Computed values

Si_3≡Si• with added CH3 near the interface of HfO2 on Si(001), 0.6 Å below the upper HfO2/Si(001) interface (interface 1), in the Si | r²SCAN (remark: one site in one model; the site was built around H, so may be tight; a lower structure may be missing; its depth differs with its charge; not checked against measurements) | binding energy (positive if bound) relative to a free CH3 radical (charge 0 before and after) 2.04 eV | binding energy (positive if bound) relative to a free CH3 radical (Fermi level at the VBM of Si) 2.04 eV | binding energy (positive if bound) relative to a free CH3 radical (Fermi level at mid-gap of Si) 2.04 eV | binding energy (positive if bound) relative to a free CH3 radical (Fermi level at the CBM of Si) 1.91 eV